Task: estimate the r2SCAN result for one P atom captured by the Ta monovacancy in hexagonal TaN (P-6m2, no. 187) (P adjacent to 2 N).
Answer: vibrational energy ħω of P in the fixed host (lowest of three modes) 22 meV, vibrational energy ħω of P in the fixed host (middle of three modes) 31 meV and vibrational energy ħω of P in the fixed host (highest of three modes) 37 meV